Simulation summary

Q: What does r2SCAN+rVV10 give for Pb2AcPaS6 (space group R3)?
A: The valence-band separation E$_{v1}$ − E$_{v2}$ is 0.05 eV.

Q: What does r2SCAN+rVV10 give for CsRb₂LiO₂ (space group Pnnm)?
A: The valence-band separation E$_{v1}$ − E$_{v2}$ is 0.00 eV.

Q: What does r2SCAN meta-GGA give for ordered Cs$_{0.25}$Na$_{0.75}$Li$_{3}$GeO$_{4}$ (space group I4/m)?
A: The valence-band separation E$_{v1}$ − E$_{v2}$ is 0.04 eV.

Q: What does r2SCAN+rVV10 give for C$_{7}$H$_{8}$S$_{3}$ (space group P2$_{1}$2$_{1}$2$_{1}$)?
A: The valence-band separation E$_{v1}$ − E$_{v2}$ is 0.00 eV.

Q: What does r2SCAN+rVV10 give for HgGeS (space group P3m1)?
A: The valence-band separation E$_{v1}$ − E$_{v2}$ is 1.42 eV.

Q: What does r2SCAN+rVV10 give for WMo3Se4S4 (space group P-6m2)?
A: The valence-band separation E$_{v1}$ − E$_{v2}$ is 0.08 eV.

Q: What does r2SCAN meta-GGA give for CsCuSc$_{2}$S$_{4}$ (space group Cmcm)?
A: The valence-band separation E$_{v1}$ − E$_{v2}$ is 0.00 eV.

Q: What does r2SCAN+rVV10 give for Ba3SrS4 (space group P4/mmm)?
A: The valence-band separation E$_{v1}$ − E$_{v2}$ is 0.00 eV.

Q: What does r2SCAN meta-GGA give for NaCaLaF$_{6}$ (space group P3)?
A: The valence-band separation E$_{v1}$ − E$_{v2}$ is 0.00 eV.

Task: estimate the r2SCAN meta-GGA result for α′-Ga$_{2}$S$_{3}$ (space group Cc).
Answer: valence-band separation E$_{v1}$ − E$_{v2}$ 0.50 eV

Task: estimate the r2SCAN meta-GGA result for LiAg$_{2}$Bi$_{3}$S$_{6}$ (space group C2/m).
Answer: valence-band separation E$_{v1}$ − E$_{v2}$ 0.02 eV

Task: estimate the r2SCAN+rVV10 result for Sr$_{2}$OTe (space group Cmcm).
Answer: valence-band separation E$_{v1}$ − E$_{v2}$ 0.43 eV

Q: What does r2SCAN meta-GGA give for Sr$_{3}$CdO$_{4}$ (space group Cmmm)?
A: The valence-band separation E$_{v1}$ − E$_{v2}$ is 0.00 eV.

Q: What does r2SCAN meta-GGA give for Sr$_{2}$YTaO$_{6}$ (space group Fm-3m)?
A: The valence-band separation E$_{v1}$ − E$_{v2}$ is 0.00 eV.

Task: estimate the r2SCAN meta-GGA result for Nb$_{9}$VO$_{25}$ (space group I-4).
Answer: valence-band separation E$_{v1}$ − E$_{v2}$ 0.00 eV

Task: estimate the r2SCAN meta-GGA result for Rb$_{4}$CdU$_{3}$O$_{12}$ (space group Im-3m).
Answer: valence-band separation E$_{v1}$ − E$_{v2}$ 0.00 eV

Task: estimate the r2SCAN+rVV10 result for C$_{24}$H$_{14}$O (space group P2$_{1}$).
Answer: valence-band separation E$_{v1}$ − E$_{v2}$ 0.00 eV

Task: estimate the r2SCAN+rVV10 result for Ba$_{3}$InSe$_{4}$Br (space group I4/mcm).
Answer: valence-band separation E$_{v1}$ − E$_{v2}$ 0.07 eV

Task: estimate the r2SCAN meta-GGA result for chalcopyrite NaPN2 (space group I-42d).
Answer: valence-band separation E$_{v1}$ − E$_{v2}$ 0.00 eV

Q: What does r2SCAN+rVV10 give for Cs2PaTeI5 (space group I4mm)?
A: The valence-band separation E$_{v1}$ − E$_{v2}$ is 0.00 eV.

Q: What does r2SCAN meta-GGA give for MgH$_{4}$C$_{4}$O$_{6}$ (space group I222)?
A: The valence-band separation E$_{v1}$ − E$_{v2}$ is 0.16 eV.

Q: What does r2SCAN meta-GGA give for Cs2Hg(CO3)2 (space group C2/m)?
A: The valence-band separation E$_{v1}$ − E$_{v2}$ is 0.61 eV.

Q: What does r2SCAN+rVV10 give for ordered SrSe$_{0.5}$S$_{0.5}$ (space group P4/mmm)?
A: The valence-band separation E$_{v1}$ − E$_{v2}$ is 0.00 eV.

Task: estimate the r2SCAN+rVV10 result for Rb$_{2}$KPaS$_{4}$ (space group P2/m).
Answer: valence-band separation E$_{v1}$ − E$_{v2}$ 0.29 eV